First-principles data

We ran SOGGA11 on Pt substituting for Ni (site 1 of 2) in La4Ni3O8 (space group I4/mmm) (1 in 6) and found that its D(E) averaged from about 0.4 eV below to about 0.4 eV above EF is 0.259 states/eV per atom, its total spin magnetic moment of the cell is 2.831 Bohr magnetons and its maximum spin magnetic moment on a single atom is 0.809 Bohr magnetons.

When Y4Sc3GaC4O4 (space group Pm) is calculated with PBEsol, the volume is 14.7 Å³/atom.

We ran LDA on Ca substituting for Sc in Y4ScAs5 (space group I4/m) (1 in 4) (remark: doubtful: it includes the strain energy of another functional's geometry) and found that its substitution energy E_sub is 0.56 eV.

We ran PBEsol on the (001) facet of Mg3 Pd1 Zn1 (space group C2/m) (11.3 Å slab) and found that its work function is 3.67 eV.

We ran LDA on Sn_Se in 2H-ZnSe (1/18 substitution) (remark: doubtful: it includes the strain energy of another functional's geometry) and found that its substitution energy E_sub is 3.97 eV.

When the (001) facet of Ge2 Ni1 Zr2 (space group C2/m) (8.5 Å slab) is calculated with HSE06, the D(E) averaged from about 0.2 eV below to about 0.2 eV above EF is 0.687 states/eV per atom.

When Zr_Sc in O6 Sc3 V1 (space group R-3) (x_Zr = 8.33%) is calculated with AM05, the total spin magnetic moment of the cell is 9 Bohr magnetons and the maximum spin magnetic moment on a single atom is 2.118 Bohr magnetons.

When Ag4 Au5 Zn4 (space group I4/m) is calculated with SG4, the computed bandgap energy is 0.00 eV.

When Co1 Hf6 Zn2 (space group P-62m) is calculated with PBEsol, the bulk modulus B0 is 122 GPa.

We ran PBEsol on the (010) facet of Ca2 In1 Ir2 Sn3 (space group Cm) (10.8 Å slab) and found that its work function is 4.05 eV.

We ran MS-PBEl on V_As^× in Al4 As1 P1 Sb2 (space group Amm2) (48 atoms per supercell, pure elements as reference) (remark: doubtful: it includes the strain energy of another functional's geometry) and found that its energy of formation is 3.54 eV.

When Au3 Cu1 Pd2 Sn6 (space group C2/m) is calculated with PET-OMat-S (machine-learned potential), the bulk modulus B0 is 81 GPa.

When a neutral Zn interstitial in CdZnSSe (space group Pm) (32-atom cell) is calculated with r2SCAN, the largest host-atom relaxation distance is 0.302 Å.

We ran LDA on As_Te in Be1 Te1 (space group R-3m) (1/26 substitution) (remark: doubtful: it includes the strain energy of another functional's geometry) and found that its substitution energy E_sub is 0.81 eV.

We ran HSE06 on the (10-11) surface of Pt6Ga8Si (space group R-3) (11.7 Å film) and found that its computed bandgap energy is 0.00 eV.

When Pd_i^× in Pd3 Sb2 (space group Ibam) (30-atom simulation cell) is calculated with HSE06, the D(E) averaged from about 0.4 eV below to about 0.4 eV above EF is 0.321 states/eV per atom.

When In substituting for Pb in Rb2CdPb (space group Cmcm) (1 in 8) is calculated with LDA (remark: doubtful: the result may have an error that comes from the set-up or the analysis), the maximum spin magnetic moment on a single atom is 0.000 Bohr magnetons.

When the (010) surface of La6PS5 (space group C2/m) (6.2 Å film) is calculated with PBEsol, the work function is 2.31 eV.

We ran PBEsol on ScTi2Al4 (space group I4/mmm) and found that its D(E) averaged from about 0.4 eV below to about 0.4 eV above EF is 0.904 states/eV per atom.

We ran PBEsol on a (10-11)-oriented film of O1 Sr1 (roughly 15 Å in thickness, outermost O sites occupied by Se) and found that its VBM depth below vacuum is 6.26 eV.

We ran r²SCAN0 on Br_O (site 1 of 2) in As1 Mn1 O6 Sr2 (space group I4/m) (1/24 substitution) (remark: doubtful) and found that its computed maximum bandgap in the neighbourhood of the Fermi energy is 0.380 eV and its computed gap between the highest occupied and lowest unoccupied levels is 0.000 eV.

We ran r²SCAN+SOC on B2 ScPt and found that its D(E) averaged from about 0.2 eV below to about 0.2 eV above EF is 0.486 states/eV per atom and its ⟨vF⟩ is 8.256 10⁵ m/s.

We ran PBEsol on Bi substituting for Pb in Pb2FeNbO6 (space group I4/mmm) (1 in 6) (remark: not the ground state) and found that its lattice parameter a is 5.640 Å, its c lattice constant is 7.951 Å, its mean dopant-site bond length (CN = 12) is 2.744 Å and its change in average atomic volume is 0.247 %.

We ran PBEsol on Ag2 Sn1 (space group I4/mmm) and found that its volume is 19.2 Å³/atom.